First-principles data

With r2SCAN, we obtain for tetrarooseveltite (AsBiO<sub>4</sub>) ((110)-plane biaxial strain: -1.5%) (remark: doubtful: two programs disagree under PBEsol) a minimum first-shell distance around As of 1.694 Å. With r2SCAN, we obtain for InGaAlVAs4 (Pm) a minimum first-shell distance around As of 2.447 Å and a longest As bond length in the first coordination shell of 2.626 Å. With r2SCAN, we obtain for LuScAs2O8 (I-4m2) (+3% shear strain between [001] and [100]) (remark: doubtful: two programs disagree under PBEsol) a minimum first-shell distance around As of 1.676 Å and a longest As bond length in the first coordination shell of 1.693 Å. Calculations on As<sub>3</sub>Ga<sub>3</sub>InN (Pm) with r2SCAN yield a minimum first-shell distance around As of 2.408 Å and a longest As bond length in the first coordination shell of 2.657 Å.